Computed values

4H-SiC, Mo at an interstitial site, net spin 1 μB at charge +1 and 0 μB at charge 0
functional: HSE
remark: from an extrapolated curve; such barriers missed their lab check, and real ones can be far lower
hole capture barrier E<sub>b</sub> (classical, CCD, initial charge state q = 0): 1.47 eV